DFT results

[DFT-r2SCAN] InAs (indium arsenide) (F-43m), Frank partial at the edge of an interstitial-type faulted loop, Burgers vector 1/3⟨111⟩, line along ⟨110⟩, fault plane (111), lowest core structure found, dipole array with cores 22 Å apart (remark: not checked against measurements; the cell has little or no gap, so it may not be converged): shortest In–As bond in the In dislocation core = 2.57 Å, max. In-As bond length, In core = 2.86 Å, length of the shortest indium-indium bond at the In core = 2.83 Å, longest In–In bond length in the In dislocation core = 2.90 Å